Relaxed structures from a DFT study of a neutral Sb atom on As's site in clean GaAs(001)-c(4×4)β, strained by +3.0% in its plane

They can include metastable forms and reference structures, such as a clean host or a free molecule. Learned potentials proposed many of the starting structures, and made any amorphous part.

A slab (As61Ga48H12Sb), relaxed in r2SCAN+rVV10 with the first 28 atoms held:
122
Lattice="11.6343 0 0 0 11.6343 0 0 0 32.5" pbc="T T F"
H 3.525 0.616 6
H 9.342 0.616 6
H 5.201 2.292 6
H 11.018 2.292 6
H 0.616 3.525 6
H 6.433 3.525 6
H 3.525 6.433 6
H 9.342 6.433 6
H 5.201 8.109 6
H 11.018 8.109 6
H 0.616 9.342 6
H 6.433 9.342 6
As 4.363 1.454 6.968
As 10.18 1.454 6.968
As 1.454 4.363 6.968
As 7.271 4.363 6.968
As 4.363 7.271 6.968
As 10.18 7.271 6.968
As 1.454 10.18 6.968
As 7.271 10.18 6.968
Ga 0 0 8.35
Ga 5.817 0 8.35
Ga 2.909 2.909 8.35
Ga 8.726 2.909 8.35
Ga 0 5.817 8.35
Ga 5.817 5.817 8.35
Ga 2.909 8.726 8.35
Ga 8.726 8.726 8.35
As 1.463 1.415 9.71
As 7.279 1.415 9.73
As 4.324 4.369 9.733
As 10.142 4.371 9.722
As 1.462 7.232 9.731
As 7.28 7.233 9.708
As 4.323 10.186 9.723
As 10.141 10.188 9.733
Ga 5.783 2.868 11.083
Ga 11.612 2.874 11.057
Ga 2.833 5.742 11.142
Ga 8.653 5.758 11.113
Ga 5.78 8.673 11.055
Ga 11.598 8.689 11.085
Ga 2.82 11.556 11.116
Ga 8.648 11.563 11.141
As 4.29 1.396 12.442
As 10.161 1.419 12.44
As 1.383 4.298 12.508
As 7.217 4.328 12.484
As 4.321 7.229 12.461
As 10.13 7.221 12.462
As 1.398 10.116 12.509
As 7.199 10.085 12.483
Ga 8.764 2.936 13.801
Ga 5.673 11.498 13.802
Ga 2.853 2.839 13.858
Ga 5.763 5.779 13.861
Ga 11.572 5.778 13.871
Ga 2.864 8.657 13.871
Ga 8.673 8.655 13.861
Ga 11.583 11.596 13.858
Sb 7.222 1.396 15.229
As 4.279 4.336 15.216
As 1.404 7.214 15.229
As 10.151 10.104 15.217
As 1.404 1.397 15.254
As 10.145 4.34 15.282
As 7.221 7.214 15.259
As 4.285 10.099 15.282
Ga 2.832 5.757 16.602
Ga 11.602 8.675 16.594
Ga 11.594 2.848 16.65
Ga 5.672 2.925 16.661
Ga 8.654 5.774 16.668
Ga 5.781 8.658 16.661
Ga 8.763 11.507 16.67
Ga 2.841 11.584 16.657
As 4.277 1.436 18.034
As 10.16 1.364 18.035
As 1.431 4.301 18.018
As 7.178 4.295 18.029
As 4.274 7.185 18
As 10.162 7.249 17.999
As 1.367 10.129 18.017
As 7.255 10.135 18.03
Ga 8.663 2.821 19.359
Ga 5.674 5.692 19.393
Ga 11.604 5.767 19.359
Ga 2.83 8.665 19.359
Ga 8.761 8.739 19.393
Ga 5.771 11.611 19.359
Ga 2.83 2.843 19.471
Ga 11.605 11.588 19.471
As 7.217 7.215 20.535
As 10.18 4.249 20.662
As 4.253 10.184 20.663
As 7.217 1.398 20.796
As 1.4 7.215 20.792
As 1.401 1.398 20.853
As 4.26 4.264 20.935
As 10.174 10.168 20.935
Ga 8.668 5.755 21.805
Ga 5.766 8.677 21.804
Ga 11.559 2.867 22.214
Ga 2.875 11.564 22.215
Ga 8.776 0.162 22.273
Ga 5.658 2.635 22.273
Ga 2.632 5.659 22.273
Ga 0.168 8.772 22.273
As 7.275 4.453 23.317
As 9.977 7.153 23.311
As 4.458 7.278 23.31
As 7.159 9.978 23.317
As 4.273 1.227 23.782
As 10.162 1.57 23.782
As 1.225 4.268 23.779
As 1.575 10.163 23.779
As 6.31 6.313 24.724
As 8.123 8.119 24.724
As 9.054 3.542 24.82
As 10.887 5.377 24.816
As 3.548 9.054 24.816
As 5.381 10.889 24.82

A slab (As61Ga48H12Sb), relaxed in r2SCAN+rVV10 with the first 28 atoms held:
122
Lattice="11.6343 0 0 0 11.6343 0 0 0 32.5" pbc="T T F"
H 3.525 0.616 6
H 9.342 0.616 6
H 5.201 2.292 6
H 11.018 2.292 6
H 0.616 3.525 6
H 6.433 3.525 6
H 3.525 6.433 6
H 9.342 6.433 6
H 5.201 8.109 6
H 11.018 8.109 6
H 0.616 9.342 6
H 6.433 9.342 6
As 4.363 1.454 6.968
As 10.18 1.454 6.968
As 1.454 4.363 6.968
As 7.271 4.363 6.968
As 4.363 7.271 6.968
As 10.18 7.271 6.968
As 1.454 10.18 6.968
As 7.271 10.18 6.968
Ga 0 0 8.35
Ga 5.817 0 8.35
Ga 2.909 2.909 8.35
Ga 8.726 2.909 8.35
Ga 0 5.817 8.35
Ga 5.817 5.817 8.35
Ga 2.909 8.726 8.35
Ga 8.726 8.726 8.35
As 1.462 1.415 9.727
As 7.28 1.414 9.713
As 4.325 4.37 9.731
As 10.141 4.37 9.725
As 1.463 7.232 9.714
As 7.279 7.232 9.725
As 4.324 10.188 9.725
As 10.141 10.186 9.731
Ga 5.798 2.871 11.067
Ga 11.598 2.872 11.073
Ga 8.653 5.742 11.13
Ga 2.834 5.759 11.125
Ga 5.78 8.69 11.073
Ga 11.599 8.672 11.068
Ga 2.834 11.56 11.131
Ga 8.635 11.559 11.125
As 4.342 1.403 12.439
As 10.11 1.413 12.44
As 1.387 4.322 12.486
As 7.213 4.305 12.506
As 4.323 7.231 12.462
As 10.129 7.219 12.462
As 1.395 10.093 12.485
As 7.202 10.109 12.506
Ga 2.935 2.916 13.787
Ga 11.503 11.52 13.788
Ga 8.682 2.857 13.87
Ga 5.772 5.787 13.863
Ga 11.564 5.77 13.871
Ga 8.665 8.648 13.863
Ga 2.873 8.665 13.871
Ga 5.755 11.578 13.87
As 7.221 1.398 15.227
As 4.33 4.335 15.222
As 1.404 7.214 15.227
As 10.101 10.106 15.222
Sb 1.406 1.397 15.257
As 10.096 4.339 15.279
As 7.221 7.215 15.261
As 4.335 10.101 15.279
Ga 5.756 2.845 16.592
Ga 2.84 5.749 16.599
Ga 11.595 8.684 16.592
Ga 8.68 11.589 16.599
Ga 11.513 2.928 16.723
Ga 8.647 5.782 16.668
Ga 5.788 8.652 16.661
Ga 2.923 11.505 16.732
As 4.332 1.428 18.034
As 10.106 1.373 18.034
As 1.428 4.329 18.041
As 7.183 4.27 18.005
As 4.273 7.183 17.998
As 10.164 7.252 17.998
As 1.372 10.102 18.041
As 7.251 10.161 18.005
Ga 2.846 2.843 19.449
Ga 8.648 2.824 19.381
Ga 5.672 5.673 19.369
Ga 11.608 5.79 19.381
Ga 2.828 8.643 19.381
Ga 8.763 8.76 19.369
Ga 5.789 11.609 19.381
Ga 11.589 11.59 19.45
As 7.218 7.216 20.5
As 10.18 4.255 20.664
As 4.255 10.179 20.664
As 1.401 1.399 20.823
As 7.218 1.399 20.823
As 1.401 7.216 20.824
As 4.263 4.262 20.929
As 10.173 10.172 20.929
Ga 8.665 5.769 21.795
Ga 5.77 8.665 21.794
Ga 11.568 2.868 22.202
Ga 2.868 11.565 22.203
Ga 8.785 0.162 22.282
Ga 5.651 2.637 22.281
Ga 2.638 5.649 22.282
Ga 0.164 8.784 22.281
As 7.275 4.461 23.309
As 9.974 7.159 23.308
As 4.462 7.274 23.307
As 7.16 9.973 23.308
As 4.26 1.228 23.779
As 10.176 1.572 23.78
As 1.229 4.258 23.781
As 1.572 10.175 23.782
As 6.314 6.313 24.726
As 8.123 8.122 24.726
As 9.058 3.544 24.809
As 10.891 5.377 24.808
As 3.545 9.057 24.808
As 5.378 10.89 24.809
